BiUO (P4/nmm) by DFT-r2SCAN -> net magnetization 0.00 μ_B/atom
ZrV$_2$Ru$_5$Ge$_2$ (R$\bar{3}$m) by DFT-r2SCAN -> net magnetization 0.00 μ_B/atom
Ba$_4$Bi$_2$Te (I$\bar{4}$2d) by r2SCAN+rVV10 -> net magnetization 0.00 μ_B/atom
ThCr$_2$Si$_2$ (I4/mmm) by DFT-PBE -> net magnetization 0.00 μ_B/atom
ScTe (Fm-3m) by r2SCAN+rVV10 -> net magnetization 0.00 μ_B/atom
LaCoCu (P$\bar{6}$m2) by DFT-PBE -> net magnetization 0.00 μ_B/atom
Heusler Fe$_2$TiSi by r2SCAN+rVV10 -> net magnetization 0.00 μ_B/atom
delta-YH2 (Fm-3m) by DFT-PBE -> net magnetization 0.00 μ_B/atom
1T-Li$_2$NiO$_2$ by DFT-r2SCAN -> net magnetization 0.00 μ_B/atom
Na2SiTeO6 (R3) by DFT-r2SCAN -> net magnetization 0.00 μ_B/atom
Th3RhIr2Sn3 (P-62m) by DFT-r2SCAN -> net magnetization 0.00 μ_B/atom
MgPtAu (Pnma) by DFT-r2SCAN -> net magnetization 0.00 μ_B/atom